1. alpha-quartz SiO2 [P3_221], As–H complex (As_Si–H_i), in the q = 0 charge state: DFT (r2SCAN) atoms-in-molecules (AIM) charge of one oxygen atom 1.3 Å from the defect's center -1.41 e, atoms-in-molecules (AIM) charge of one oxygen atom 1.7 Å from the defect's center -1.39 e, atoms-in-molecules (AIM) charge of one oxygen atom 1.8 Å from the defect's center -1.38 e, atoms-in-molecules (AIM) charge of one oxygen atom 2.0 Å from the defect's center -1.50 e, atoms-in-molecules (AIM) charge of one silicon atom 2.9 Å from the defect's center 3.23 e, average Bader charge of 2 Si atoms 3.2 Å from the defect center 3.22 e
2. bare RuAl(110) surface, O atom (bonded to Al and 2 Ru of the surface; one of 3 alike) of reacted O3 (split into 3 × O (on Al and Ru)), adsorbate coverage of 1.00 per nm²: r2SCAN on r2SCAN+rVV10 geometries (remark: other products may be lower) atoms-in-molecules (AIM) charge on O in the ground state -1.16 e, Bader charge on O in the core-hole state, including the charge of the hole -0.80 e, screening electrons gained by the adsorbate with the core hole (Bader count, which overstates charge transfer) 0.65, peak-to-peak variation of the initial-state oxygen 1s shift among like atoms 0.20 eV
3. wurtzite ZnO [P63mc], Cu on Zn's site next to F on O's site, charge 0, atom: O with 3 Zn at 1.93 to 1.94 Å and 1 Cu at 2.18 Å, 2.2 Å from the defect: DFT (r2SCAN) QTAIM atomic charge of O in the ground state -1.25 e, Bader charge difference Δq of O (defective minus pristine crystal) 0.02 e
4. β-Si3N4(0001) (6.0 NH2/nm², 6.0 NH/nm²), O atom (in C2H4O; bonded to C, and to Si of the surface; accepting an H bond from N) of reacted MeCHO (turned into C2H6NO (with NH2 from the slab, on Si)), adsorbate coverage of 0.67 per nm²: r2SCAN on r2SCAN+rVV10 geometries (remark: other products may be lower) atoms-in-molecules (AIM) charge on O in the ground state -1.41 e, Bader charge on O in the core-hole state, including the charge of the hole -0.81 e, screening electrons gained by the adsorbate with the core hole (Bader count, which overstates charge transfer) 0.33
5. α-Al2O3, C–H complex (C_Al–H_i), charge +2, atom: O with 1 C at 1.29 Å and 2 Al at 1.98 to 1.99 Å, 1.3 Å from the defect: DFT (r2SCAN) QTAIM atomic charge of O in the ground state -1.37 e, Bader charge difference Δq of O (defective minus pristine crystal) 0.30 e
6. hydroxylated monoclinic HfO2(-111) surface (2.3 terminal OH/nm², 2.3 bridging OH/nm²), surface O atom (bonded to W of the adsorbate; accepting an H bond from O; 1.0 Å above the adsorbate-free surface's top heavy atom) beside the adsorbed product of the step O-H* + WF6 → O-WF5* + HF, adsorbate coverage of 0.76 per nm²: r2SCAN on r2SCAN+rVV10 geometries (remark: the product may have lower forms) atoms-in-molecules (AIM) charge on O in the ground state -0.85 e, Bader charge on O in the core-hole state, including the charge of the hole -0.54 e
7. monoclinic HfO2(010) between TiN(001) electrodes, O atom (bonded to 2 Hf at 1.96 to 2.00 Å and 1 Ti at 2.05 Å; 2.9 Å from the defect's centre; 2.0 Å into the monoclinic HfO2(010) from the electrode's outer plane) at O on N's site (in the electrode's outer plane) in a stack: DFT (r2SCAN) (remark: one small model of the interface; the stack has a lower, rebuilt form) oxygen net charge from Bader partitioning of the ground-state density -1.31 e, electron gain Δn at the core-hole site (bands within ~1 eV of E_F) -0.01
8. bare (101) surface of anatase TiO2, surface O atom (bonded to Ti, and to Mo of the adsorbate; 0.3 Å above the adsorbate-free surface's top heavy atom) beside reacted MoF6 (split into F5Mo (on O and Ti) and F (on Ti)), adsorbate coverage of 0.86 per nm²: r2SCAN on r2SCAN+rVV10 geometries (remark: other products may be lower) atoms-in-molecules (AIM) charge on O in the ground state -0.91 e
9. ZnGaInO4 [P2/m], Al–O complex (Al_Zn–O_i), -1 charge state, on the oxygen site having 2 bonds to gallium of 1.89–1.90 Å and 2 to zinc of 1.99–2.34 Å, gallium and zinc arranged in rows: DFT (r2SCAN) atoms-in-molecules (AIM) charge of one oxygen atom 1.2 Å from the defect's center -1.41 e, atoms-in-molecules (AIM) charge of one oxygen atom 1.3 Å from the defect's center -1.40 e, atoms-in-molecules (AIM) charge of one zinc atom 2.3 Å from the defect's center 1.36 e, average Bader charge of 2 O atoms 2.4 Å from the defect center -1.36 e, atoms-in-molecules (AIM) charge of one gallium atom 2.5 Å from the defect's center 1.90 e, atoms-in-molecules (AIM) charge of one gallium atom 2.6 Å from the defect's center 1.90 e
10. Ge(100)-p(2×2) (clean, buckled dimers), O atom (bonded to H and C; donating an H bond to O) of intact adsorbed acetylacetone (enol), adsorbate coverage of 0.78 per nm²: r2SCAN on r2SCAN+rVV10 geometries atoms-in-molecules (AIM) charge on O in the ground state -1.17 e, Bader charge on O in the core-hole state, including the charge of the hole -0.93 e, screening electrons gained by the adsorbate with the core hole (Bader count, which overstates charge transfer) 0.36
11. clean (-111)-oriented monoclinic ZrO2 surface, surface O atom (bonded to 2 Zr, and to Mo of the adsorbate; 0.2 Å above the adsorbate-free surface's top heavy atom) beside the adsorbed product of the step MoO2Cl2 → MoO2Cl* + Cl*, adsorbate coverage of 0.75 per nm²: r2SCAN on r2SCAN+rVV10 geometries (remark: the product may have lower forms) atoms-in-molecules (AIM) charge on O in the ground state -1.11 e, Bader charge on O in the core-hole state, including the charge of the hole -0.73 e
12. beta-Ga2O3 [C2/m], C–Ga complex (C_O–Ga_i), charge state +1, Ga site with 4 O neighbours at 1.84–1.87 Å and O site with 3 Ga neighbours at 1.84–1.94 Å: DFT (r2SCAN) atoms-in-molecules (AIM) charge of one oxygen atom 3.3 Å from the defect's center -1.30 e, atoms-in-molecules (AIM) charge of one gallium atom 3.6 Å from the defect's center 1.90 e, atoms-in-molecules (AIM) charge of one oxygen atom 3.8 Å from the defect's center -1.31 e, atoms-in-molecules (AIM) charge of one gallium atom 3.8 Å from the defect's center 1.94 e, atoms-in-molecules (AIM) charge of one gallium atom 3.9 Å from the defect's center 1.99 e, average Bader charge of 2 O atoms 4.6 Å from the defect center -1.30 e
13. clean (001)-oriented C54 TiSi2 surface, O atom (in ClMoO2; bonded to Mo, and to Si and Ti of the surface) of reacted MoO2Cl2 (split into ClMoO2 (on Si and Ti) and Cl (on Ti)), adsorbate coverage of 0.64 per nm²: r2SCAN on r2SCAN+rVV10 geometries (remark: the thin slab distorts; the surface is metastable, as it has a lower form; other products may be lower) atoms-in-molecules (AIM) charge on O in the ground state -1.31 e, Bader charge on O in the core-hole state, including the charge of the hole -0.86 e, screening electrons gained by the adsorbate with the core hole (Bader count, which overstates charge transfer) 0.69
14. bare NiAl(110), O atom (bonded to S, and to Al and Ni of the surface) of intact adsorbed SO2, coverage 1.08 per nm²: r2SCAN on r2SCAN+rVV10 geometries atoms-in-molecules (AIM) charge on O in the ground state -1.33 e, Bader charge on O in the core-hole state, including the charge of the hole -0.84 e, screening electrons gained by the adsorbate with the core hole (Bader count, which overstates charge transfer) 0.61
15. hafnon (HfSiO4), vacancy–H complex (V_Si–H_i), charge -3, atom: O with 2 Hf at 1.92 to 2.01 Å, 1.7 Å from the defect: DFT (r2SCAN) QTAIM atomic charge of O in the ground state -1.20 e, Bader charge difference Δq of O (defective minus pristine crystal) 0.28 e
16. clean Rh(111), O atom (bonded to C, and to Rh of the surface; accepting an H bond from O) of intact adsorbed hexafluoroacetylacetone (enol), adsorbate coverage of 1.01 per nm²: r2SCAN on r2SCAN+rVV10 geometries atoms-in-molecules (AIM) charge on O in the ground state -1.06 e, Bader charge on O in the core-hole state, including the charge of the hole -0.70 e, screening electrons gained by the adsorbate with the core hole (Bader count, which overstates charge transfer) 0.73
17. single O atom inserted into amorphous Ti35Al15N50, in one cell, at the most stable site, with nearby atoms Al 1.81, Ti 1.96, Ti 2.22, Ti 2.31 Å away: DFT (r2SCAN) (remark: a learned potential made the glass) atoms-in-molecules (AIM) net charge on the O atom -1.44 e, estimated partial volume per O atom 4.8 Å^3, change in the cell's magnetic moment on adding O -1.63 μB, max. host atom displacement (Ti moves most) 0.31 Å
18. bare Ru(0001), O atom (bonded to H and C) of intact adsorbed acetic acid, coverage 0.99 per nm²: r2SCAN on r2SCAN+rVV10 geometries atoms-in-molecules (AIM) charge on O in the ground state -1.22 e, Bader charge on O in the core-hole state, including the charge of the hole -0.78 e, screening electrons gained by the adsorbate with the core hole (Bader count, which overstates charge transfer) 0.64
19. CdTe [F-43m], O_Te at the (111) intrinsic stacking fault, in the q = 0 charge state: DFT (r2SCAN) Q_Bader(O), site nearest the fault plane -1.20 e, shortest interatomic distance from O at the site adjacent to the fault plane (closest site) 2.286 Å, Bader charge on O in the bulk-like region far from the fault -1.19 e, shortest bond length of O in the bulk-like region away from the fault 2.285 Å, relaxation volume far from the fault -52.9 Å^3
20. bare TiN(100) surface, O atom (bonded to H and O; donating an H bond to N) of intact adsorbed H2O2, adsorbate coverage of 0.86 per nm²: r2SCAN on r2SCAN+rVV10 geometries (remark: at best metastable, as a reacted form is lower) atoms-in-molecules (AIM) charge on O in the ground state -0.64 e, Bader charge on O in the core-hole state, including the charge of the hole -0.60 e, screening electrons gained by the adsorbate with the core hole (Bader count, which overstates charge transfer) 0.99
21. Ag [Fm-3m], O interstitial at the (111) intrinsic stacking fault: r2SCAN (VASP) oxygen Bader net charge at the most energetically favourable site within the fault -1.0 e, closest oxygen–silver contact at the energetically preferred site inside the fault 2.251 Å, Bader charge on O in the bulk-like region far from the fault -1.0 e, shortest nearest-neighbour distance d(O–Ag) at a site remote from the fault 2.248 Å, relaxation volume far from the fault 13.5 Å^3
22. HfZrO4 [Pc], La on Zr's site, polar orthorhombic phase, Hf and Zr in alternate (001) planes, charge -1: DFT (r2SCAN) atoms-in-molecules (AIM) charge of one oxygen atom 2.2 Å from the defect's center -1.31 e, atoms-in-molecules (AIM) charge of one oxygen atom 2.3 Å from the defect's center -1.33 e, average Bader charge of 4 O atoms 2.4 Å from the defect center -1.32 e, atoms-in-molecules (AIM) charge of one oxygen atom 2.5 Å from the defect's center -1.33 e, atoms-in-molecules (AIM) charge of one oxygen atom 3.0 Å from the defect's center -1.34 e, atoms-in-molecules (AIM) charge of one oxygen atom 3.5 Å from the defect's center -1.33 e
23. single O atom inserted into amorphous Ru70Ta30, in one cell, at the most stable site, with nearby atoms Ta 2.06, Ta 2.07, Ta 2.13, Ru 2.14, Ru 2.23 Å away: DFT (r2SCAN) (remark: a learned potential made the glass) atoms-in-molecules (AIM) net charge on the O atom -1.23 e, estimated partial volume per O atom 5.7 Å^3, max. host atom displacement (Ta moves most) 0.37 Å
24. 4H-SiC, C–O complex (C_Si–O_C), 4H polytype, charge 0, on the Si site with 4 C at 1.88 to 1.89 Å and the C site with 4 Si at 1.88 to 1.90 Å, atom: O with 3 Si at 1.83 to 1.84 Å, part of the defect: DFT (r2SCAN) QTAIM atomic charge of O in the ground state -1.67 e
25. clean Mo(110), O atom (bonded to C and Si, and to Mo of the surface; one of 2 alike) of intact adsorbed Si(OEt)4, adsorbate coverage of 0.89 per nm²: r2SCAN on r2SCAN+rVV10 geometries (remark: partly dissociated, with a bond stretched by over 18%) atoms-in-molecules (AIM) charge on O in the ground state -1.36 e, Bader charge on O in the core-hole state, including the charge of the hole -0.83 e, screening electrons gained by the adsorbate with the core hole (Bader count, which overstates charge transfer) 0.58, peak-to-peak variation of the initial-state oxygen 1s shift among like atoms 0.26 eV
26. clean Ir(111), O atom (in C6H5CoO; bonded to C) of the adsorbed product of the step CoCp(CO)2 → Co(C5H5)(CO)* + CO*, adsorbate coverage of 0.98 per nm²: r2SCAN on r2SCAN+rVV10 geometries (remark: the product may have lower forms) atoms-in-molecules (AIM) charge on O in the ground state -1.15 e, Bader charge on O in the core-hole state, including the charge of the hole -0.74 e, screening electrons gained by the adsorbate with the core hole (Bader count, which overstates charge transfer) 0.88
27. rutile GeO2 [P4_2/mnm], substitutional F on the O site, charge +1, atom: O with 3 Ge at 1.86 to 1.95 Å and 1 F at 2.40 Å, 2.4 Å from the defect: DFT (r2SCAN) QTAIM atomic charge of O in the ground state -1.27 e, Bader charge difference Δq of O (defective minus pristine crystal) 0.02 e
28. wurtzite BeO, O vacancy, in the q = -2 charge state: DFT (r2SCAN) (remark: leaves out electrons in basins with no nucleus) average Bader charge of 3 O atoms 2.8 Å from the defect center -1.75 e, average Bader charge of 2 O atoms 2.9 Å from the defect center -1.72 e, atoms-in-molecules (AIM) charge of one oxygen atom 4.6 Å from the defect's center -1.70 e
29. rutile SnO2, In–Nb complex (In_Sn–Nb_Sn), in the q = 0 charge state: DFT (r2SCAN) average Bader charge of 2 O atoms 1.4 Å from the defect center -1.21 e, average Bader charge of 4 O atoms 2.6 Å from the defect center -1.27 e, average Bader charge of 2 O atoms 3.4 Å from the defect center -1.27 e, average Bader charge of 2 O atoms 3.5 Å from the defect center -1.29 e, average Bader charge of 2 O atoms 3.9 Å from the defect center -1.29 e, average Bader charge of 2 Sn atoms 4.8 Å from the defect center 2.58 e
30. bare Cu(111), O atom (in C5O5W; bonded to C; one of 5 alike) of reacted W(CO)6 (split into C5O5W (on Cu) and CO (on Cu)), coverage 1.14 per nm²: r2SCAN on r2SCAN+rVV10 geometries (remark: other products may be lower) atoms-in-molecules (AIM) charge on O in the ground state -1.11 e, peak-to-peak variation of the initial-state oxygen 1s shift among like atoms 0.14 eV
31. α-GaN, O–P complex (O_N–P_N), charge +1, atom: O with 4 Ga at 2.01 to 2.03 Å, part of the defect: DFT (r2SCAN) QTAIM atomic charge of O in the ground state -1.32 e
32. Si(100)-(2×1):H with H–Si–Si–H dimers, O atom (in C10H14IrO4; bonded to C and Ir; one of 4 alike) of the adsorbed product of the step Si-H* + Ir(acac)3 → Si-Ir(acac)2* + Hacac, adsorbate coverage of 0.85 per nm²: r2SCAN on r2SCAN+rVV10 geometries (remark: the product may have lower forms) atoms-in-molecules (AIM) charge on O in the ground state -1.11 e, peak-to-peak variation of the initial-state oxygen 1s shift among like atoms 0.10 eV